Calculated properties

MgCuIn [I4mm]
functional: r2SCAN+rVV10
remark: doubtful: it includes the strain energy of another functional's geometry
E<sub>form</sub>: -0.01 eV atom⁻¹